Computed values

r2SCAN gives the N–N complex, with each N sitting off-centre in its own Ni vacancy, in orthorhombic NiSi in Pnma (MnP type structure, 96-site supercell, 3.50 Å apart, on lattice sites 2.69 Å apart, sharing no host neighbours, each N beside 3 Si and 1 Ni) (remark: not checked against measurements; may include binding to the vacancy beside N; the interaction reaches far, so further shells and periodic images may matter) a binding energy (positive if they attract) of -0.182 eV.